First-principles data

When Pt segregated at the Σ5 (310)[001] symmetric tilt grain boundary in fcc Rh (most stable solute configuration, Γ = 1/0.91 atoms/nm²) is calculated with DFT-r2SCAN, the nearest Rh neighbour distance from the Pt solute is 2.70 Å, the atoms-in-molecules (AIM) charge of the Pt solute atom is -0.29 e and the Voronoi atomic volume of segregated Pt is 16.3 Å3.